Computed values

hybrid DFT (HSE06) run on Cs3KSe2 (P-4m2) finished: theoretical Eg (direct) = 2.70 eV, theoretical Eg^SOC = 2.56 eV
r2SCAN+U run on CoPO4 (Pna21) finished: theoretical Eg (direct) = 1.68 eV
r2SCAN+rVV10 run on Al3AsTe3 (Cm) finished: theoretical Eg (direct) = 0.95 eV, theoretical Eg^SOC = 0.80 eV
hybrid DFT (HSE06) run on LiUF4 (C2/c) finished: theoretical Eg (direct) = 2.95 eV
DFT (r2SCAN) run on Co2FeS4 (Fd-3m) finished: theoretical Eg (direct) = 0.33 eV
hybrid DFT (HSE06) run on GdMn3V4O12 (R-3) finished: theoretical Eg (direct) = 1.56 eV
hybrid DFT (HSE06) run on K3Al2P3 (P21/m) finished: theoretical Eg (direct) = 2.56 eV, theoretical Eg^SOC = 2.56 eV
r2SCAN+rVV10 run on SrYCuTe2Se (Cmcm) finished: theoretical Eg (direct) = 1.27 eV, theoretical Eg^SOC = 0.73 eV
DFT (r2SCAN) run on K3NaZr2O6 (C2/m) finished: theoretical Eg (direct) = 4.81 eV
hybrid DFT (HSE06) run on KSb5S8 (Pc) finished: theoretical Eg (direct) = 2.22 eV, theoretical Eg^SOC = 2.12 eV, theoretical smallest same-k valence-to-conduction gap with SOC = 2.13 eV [experiment: optical gap = 1.82 eV (crystalline)]
hybrid DFT (HSE06) run on K3CdZn2F9 (P-3m1) finished: theoretical Eg (direct) = 6.22 eV, theoretical Eg^SOC = 5.81 eV
hybrid DFT (HSE06) run on Ac3Ga2CrO9 (P-3m1) finished: theoretical Eg (direct) = 4.63 eV, theoretical Eg^SOC = 4.61 eV
hybrid DFT (HSE06) run on RbLaGe(CN2)4 (I-4) finished: theoretical Eg (direct) = 5.31 eV, theoretical Eg^SOC = 5.05 eV
hybrid DFT (HSE06) run on Li2BaTiSe4 (I-42m) finished: theoretical Eg (direct) = 2.52 eV, theoretical Eg^SOC = 2.50 eV
DFT (r2SCAN) run on Tl3La(BO3)4 (R32) finished: theoretical Eg (direct) = 2.52 eV, theoretical Eg^SOC = 2.03 eV
hybrid DFT (HSE06) run on K3GeTe3 (C2/c) finished: theoretical Eg (direct) = 2.01 eV, theoretical Eg^SOC = 1.87 eV, theoretical smallest same-k valence-to-conduction gap with SOC = 1.90 eV